Calculated properties

| formula | system | theory | remark | result |
|---|---|---|---|---|
| amorphous gallium-zinc oxide (1:5 Ga:Zn) | Zn atom (bonded to 4 O; 3.20 Å from the defect) at interstitial H (charge -1; as H on metal; nearest metals Zn at 1.7 Å, Zn at 1.8 Å, Zn at 2.9 Å, Zn at 3.0 Å and Ga at 3.1 Å) | HSE06 on r2SCAN geometries | such values missed their lab check; a learned potential made the glass; usually not the lowest form at this charge | ⁶⁷Zn NQCC (C_Q) -28.7 MHz |
| amorphous indium-zinc oxide (1:5 In:Zn) | Zn atom (bonded to 4 O; 3.66 Å from the defect) at interstitial H (charge -1; as H on metal; nearest metals Zn at 1.6 Å, In at 1.9 Å, Zn at 2.2 Å, Zn at 3.1 Å and In at 3.2 Å) | DFT-r2SCAN | such values missed their lab check; a learned potential made the glass; usually not the lowest form at this charge; includes a lasting rearrangement of the glass | ⁶⁷Zn NQCC (C_Q) 25.0 MHz; asymmetry ηQ of the quadrupole coupling tensor 0.48 |